Computed values

* cubic vanadium carbide (VC) in Fm-3m, #225, O in an interstitial position, kick-out configuration with O on the C site, in equilibrium with 1 bar H₂O and 1 bar H₂, provided no compound precipitates: r²SCAN (remark: not checked against measurements; run without spin, though r2SCAN would give the crystal moments) base-10 logarithm of the solid solubility of oxygen at 100 °C in atoms per matrix atom -35.3, base-10 logarithm of the solid solubility of oxygen at 400 °C in atoms per matrix atom -20.1, base-10 logarithm of the solid solubility of oxygen at 800 °C in atoms per matrix atom -12.9